Computed values

* cubic ordered Ta₀.₅Nb₀.₅Co₂ (space group F4̄3m), spins ferromagnetic: AM05 (remark: doubtful) net magnetization 0.15 Bohr magnetons per atom
* MnS (space group P4/nmm), at 2 GPa: DFT-LDA net magnetization 0.52 Bohr magnetons per atom
* orthorhombic FeVO₄ (space group Cmmm): GGA-PBEsol net magnetization 0.25 Bohr magnetons per atom
* orthorhombic FePtPdNi (space group Pmmm): vdW-DF-cx net magnetization 1.16 Bohr magnetons per atom